{"formula": "HgCd2Zn2Se5", "sg": "I-4m2", "xc": "Boltzmann equation in r²SCAN", "relative coherence contribution to the lattice thermal conductivity at room temperature (BTE, r2SCAN) [%]": 10.00, "maximum-to-minimum directional phonon thermal conductivity ratio at room temperature from the r²SCAN functional": 2.84, "smallest principal value of the lattice thermal conductivity tensor at room temperature calculated with the r²SCAN functional [W/(m·K)]": 0.53, "mean fractional phonon linewidth ⟨Γ/ω⟩ at room temperature from r²SCAN [%]": 4.1, "isotropic average of the lattice thermal conductivity tensor at room temperature (Boltzmann transport, r2SCAN meta-GGA) [W/(m·K)]": 1.19}